Q: What does r²SCAN+rVV10 give for Mg2MnN2 (I4/mmm)?
A: The formation energy is -0.71 eV per atom.

Task: estimate the r²SCAN+rVV10 result for Cs8(SH)4(SeH)3F (Pm).
Answer: formation energy -1.08 eV per atom

Q: What does HSE give for NaHg2GaSe4 (I-4, No. 82)?
A: The formation energy is -0.62 eV per atom.

Task: estimate the r²SCAN+rVV10 result for YInS2 (C2, No. 5).
Answer: formation energy -1.62 eV per atom

Q: What does r²SCAN+U give for SrMg6Al6Ti2O20 (R-3, No. 148)?
A: The formation energy is -3.23 eV per atom.

Task: estimate the r²SCAN+rVV10 result for Na2Ba2O3 (R-3m, No. 166).
Answer: formation energy -2.19 eV per atom

Task: estimate the r²SCAN result for InAl3N4 (Cm, No. 8).
Answer: formation energy -1.17 eV per atom

Task: estimate the r²SCAN result for MgSc2Si2O8 (P21/c).
Answer: formation energy -3.35 eV per atom